* trigonal CdHgSe2 (space group P3m1): PBEsol heat of formation -0.39 eV per atom
* monoclinic AuAsO3 (space group C2/c): SevenNet-0 (machine-learned potential) heat of formation -0.73 eV per atom
* trigonal Pt2SSe2Te (space group P3m1), atomically thin sheet, 1 layer: PBE+D3(BJ) heat of formation -0.26 eV per atom
* triclinic Ga4Al2As5P (space group P1): MACE-MPA-0 (machine-learned potential) heat of formation -0.41 eV per atom
* tetragonal In2Ga (space group I4/mmm): r2SCAN+D3(BJ) (remark: doubtful: it includes the strain energy of another functional's geometry) heat of formation 0.06 eV per atom
* HfZrSiGeO8 (space group I-4m2): MACE-MPA-0+D3(BJ) (machine-learned potential) heat of formation -3.08 eV per atom
* monoclinic Hf2TiSe6 (space group C2/m), atomically thin sheet, 1 layer: rev-vdW-DF2 heat of formation -1.19 eV per atom
* Cd2Zn3S5 (space group R3m): rev-vdW-DF2 (remark: doubtful: it includes the strain energy of another functional's geometry) heat of formation -0.82 eV per atom
* orthorhombic Hf3CN2 (space group Immm): PBE heat of formation -1.57 eV per atom
* Hf3Se5S, atomically thin sheet: MACE-MPA-0 (machine-learned potential) heat of formation -1.40 eV per atom
* monoclinic PtSSe (space group P21/m): PET-MAD-S 1.6 (machine-learned potential) (remark: doubtful: it includes the strain energy of another functional's geometry) heat of formation -0.47 eV per atom
* hexagonal WN (space group P63mc): PBEsol (remark: doubtful: it includes the strain energy of another functional's geometry) heat of formation -0.23 eV per atom [observed: WN (δ, WC-type, P-6m2): formation enthalpy = -24.5 kJ/mol (298 K)]
* Pt4Te5S3, atomically thin sheet: SevenNet-l3i5 (machine-learned potential) heat of formation -0.36 eV per atom
* monoclinic HfSnSe4 (space group P2/m): LDA (remark: doubtful: it includes the strain energy of another functional's geometry) heat of formation -0.77 eV per atom
* monoclinic Cu2In2SSe3 (space group C2): PET-MAD-S 1.6 (machine-learned potential) heat of formation -0.58 eV per atom
* TiGeSi (space group P21/c): PBE (remark: doubtful: it includes the strain energy of another functional's geometry) heat of formation -0.44 eV per atom